amorphous InGaZnO4 generated with a cooling rate of 3 K/ps, H atom (neighbours Zn at 1.66 Å (which has 3 O), In at 2.13 Å (4 O); nearest O at 2.61 and 2.68 Å) at an O vacancy holding two H (charge 0; as two H on metals; the missing O was bonded to 3 In and 1 Zn; nearest metals Zn at 1.9 Å, In at 2.2 Å, In at 2.2 Å, In at 2.3 Å and Ga at 3.1 Å) by HSE06 on r2SCAN geometries (remark: such values missed their lab check, which had only other elements; a learned potential made the glass) -> ²H NMR quadrupolar coupling parameter C_Q 0.061 MHz, asymmetry parameter η of the electric field gradient tensor 0.15